DFT results

Nb7C2 (space group P21) was studied in r2SCAN meta-GGA, where its density equals 8.05 g/cm³, its energy above competing phases equals 37 meV/atom, its cohesive energy equals 7.05 eV/atom and its states at Fermi level equals 0.69 per eV per atom.
HfFe (space group Cmcm, #63) was studied in r2SCAN meta-GGA, where its density equals 11.56 g/cm³, its energy above competing phases equals 203 meV/atom, its cohesive energy equals 5.50 eV/atom and its states at Fermi level equals 0.96 per eV per atom.
Ca2CuSe3 (space group P21/c) was studied in r2SCAN meta-GGA, where its density equals 4.47 g/cm³, its energy above competing phases equals 134 meV/atom and its cohesive energy equals 4.09 eV/atom.
BaIrO4 (space group P1) was studied in r2SCAN meta-GGA, where its density equals 7.52 g/cm³, its energy above competing phases equals 74 meV/atom and its cohesive energy equals 5.00 eV/atom.
Within r2SCAN+rVV10, BiMnO2F (space group Cc, #9) is found to have a density of 7.49 g/cm³, an energy above competing phases of 115 meV/atom and a cohesive energy of 4.44 eV/atom.
Within r2SCAN+rVV10, cubic antiperovskite Sr3SnO is found to have a density of 4.92 g/cm³, an energy above competing phases of -65 meV/atom, a cohesive energy of 4.17 eV/atom and a states at Fermi level of 0.00 per eV per atom. In the lab, it shows a density of 4.78 g/cm³ (perovskite type).
AgAu7Ir4W4Se24 (space group P21/m, #11) (without spin polarization) was studied in r2SCAN+rVV10, where its density equals 9.34 g/cm³, its cohesive energy equals 4.24 eV/atom and its states at Fermi level equals 0.055 per eV per atom.
SrHfSnS5 (space group Pbam, #55) was studied in r2SCAN meta-GGA, where its density equals 4.61 g/cm³, its energy above competing phases equals 36 meV/atom and its cohesive energy equals 4.73 eV/atom.